Computed values

According to revPBE+D3, K2Mo2O7 (space group P-1) has a calculated E_g^dir of 3.46 eV.
According to r2SCAN+D3, iseite (Mn₂Mo₃O₈) (remark: D3 may have made this false) has a calculated E_g^dir of 1.13 eV.
At the r2SCANh level, PbO-type iron monotelluride shows a calculated E_g^dir of 1.16 eV.
At the HSEsol level, SrMn₂As₂ (space group No. 164) shows a calculated E_g^dir of 1.93 eV.
At the PBE+D3 level, LiNO3 (space group R-3c) shows a calculated E_g^dir of 3.45 eV.
At the PBE0 level, KI (potassium iodide) (space group No. 225) shows a calculated E_g^dir of 5.57 eV. As measured, KI (Fm-3m) has a band gap of 6.07 eV (NaCl structure).
According to r²SCAN, rock-salt RbI (space group Fm-3m) has a calculated E_g^dir of 4.42 eV. As measured, it has a band gap of 6.15 eV (NaCl structure).
According to PBE0, K₃B₆O₁₀Cl (KBOC) (space group No. 160) (single point on the r2SCAN geometry) has a calculated E_g^dir of 7.69 eV.